We ran PBEsol on HSE06 geometries on a Nb substitutional on Zr paired with a vacant O site in monoclinic zirconia (charge -1, spin 1, on the O site with 4 Zr at a mean 2.21 Å, about C1 symmetry, nucleus: Nb with 6 O at 2.12 to 2.27 Å, part of the defect and with the most spin) (remark: transition-metal guests' couplings missed their lab check; the orbital term is left out, and may be large) and found that its anisotropic hyperfine constant b of ⁹³Nb (A∥ = a + 2b) is 21.0 MHz.